Calculated properties

HSE06 gives monoclinic zirconium tantalum carbide (Zr2TaC2) [C2/c] an energy of formation of -0.87 eV per atom.
r2SCAN gives orthorhombic TaAg2 intermetallic [Immm] an energy of formation of 0.40 eV per atom.
HSE06 gives trigonal HfTaS2Te2 [P3m1] (remark: doubtful: it includes the strain energy of another functional's geometry) an energy of formation of -1.01 eV per atom.
r2SCAN predicts that rhombohedral Co5Pd2Ni intermetallic [R3m] has an energy of formation of 0.07 eV per atom.
MS-B86bl gives tetragonal rubidium lanthanum rhenium nitride (Rb2LaReN4) [I-4] an energy of formation of -0.45 eV per atom.
PET-MAD-S 1.6 (machine-learned potential) gives rhombohedral Sn6Si3C [R3m] an energy of formation of 0.42 eV per atom.
r2SCAN gives FeCoGa [I4mm] (remark: doubtful) an energy of formation of -0.12 eV per atom.
MS0 predicts that monoclinic SnSeTe [P2_1/m] (remark: doubtful: it includes the strain energy of another functional's geometry) has an energy of formation of -0.21 eV per atom.
PBEsol gives In2Al4N3Sb3 [Cm] an energy of formation of -0.35 eV per atom.
vdW-DF3-opt2 gives C18H10Cl2Bi2 [P21/c] (remark: doubtful: it includes the strain energy of another functional's geometry) an energy of formation of 0.14 eV per atom.
r2SCAN gives monoclinic zirconium iron palladium phosphide (Zr4FePdP2) [Pm] (remark: doubtful: it includes the strain energy of another functional's geometry) an energy of formation of -0.91 eV per atom.
vdW-DF2 gives rhombohedral NiGaSi2O6 [R3] (R3 site ordering, fraction of unlike pairs = 50%) (remark: doubtful: it includes the strain energy of another functional's geometry) an energy of formation of -1.94 eV per atom.
HSE06 gives trigonal PtNiCu2Al6 intermetallic [P3m1] (remark: doubtful: it includes the strain energy of another functional's geometry) an energy of formation of -0.58 eV per atom.
r²SCAN+D3(BJ) predicts that rhombohedral ordered InAs0.4Sb0.6 [R3m] (remark: doubtful: it includes the strain energy of another functional's geometry) has an energy of formation of -0.25 eV per atom.
HSE06 gives tetragonal cesium barium iridium oxide (Cs2BaIrO4) [I-4m2] (remark: not the ground state) an energy of formation of -1.46 eV per atom.
HSE06 gives Sc4Ir2Tl [R-3m] (remark: doubtful: it includes the strain energy of another functional's geometry) an energy of formation of -0.81 eV per atom.